a shorted capacitor of tetragonal (P4mm) PbZr0.5Ti0.5O3 (001) between Ir(001) electrodes, 17 cation planes thick, ending in (Zr,Ti)O2, ordered alloy, fcc Ir strained to fit the film, abrupt single-domain model by r²SCAN+rVV10 (remark: not checked against measurements; carriers spilled into the film in r2SCAN+rVV10, so barriers and fields reflect a pinned band edge, not the interface) -> out-of-plane electric field E<sub>z</sub> inside the film (negative if antiparallel to P) -3.7 MV/cm
shorted capacitor of tetragonal (P42/nmc) ZrO2 (100) between RuAl(110) electrodes, 8 cation planes thick, clamped to the polar phase's lattice, pseudocubic indices, fourfold axis in the plane along the polar phase's long axis, CsCl-type RuAl strained to fit the film, abrupt single-domain model by PBEsol on r²SCAN+rVV10 geometries (remark: not checked against measurements) -> magnitude of the film's internal electric field along the surface normal 0.1 MV/cm
shorted metal/ferroelectric/metal capacitor with a tetragonal BaTiO<sub>3</sub> (001) film (space group P4mm) between a SrO-ended SrRuO<sub>3</sub>(001) bottom contact and a Pt(001) top contact, 17 cation planes ending in TiO<sub>2</sub>, cubic perovskite SrRuO<sub>3</sub> and fcc Pt electrodes coherently matched to the film, abrupt single-domain model, P pointing from the top interface toward the bottom by RPBE on r²SCAN+rVV10 geometries (remark: not checked against measurements; sensitive to spin; a band edge is near the Fermi level in r2SCAN+rVV10, so carriers may spill into the film) -> out-of-plane electric field E<sub>z</sub> inside the film (negative if antiparallel to P) -0.8 MV/cm
a shorted capacitor of tetragonal (P4mm) PbZr0.5Ti0.5O3 (001) between Rh-ended RhAl(001) electrodes, 17 cation planes thick, ending in PbO, ordered alloy, CsCl-type RhAl strained to fit the film, abrupt single-domain model by PBEsol on r²SCAN+rVV10 geometries (remark: not checked against measurements; the electrode is strained by up to 5.2%) -> out-of-plane electric field E<sub>z</sub> inside the film (negative if antiparallel to P) -1.4 MV/cm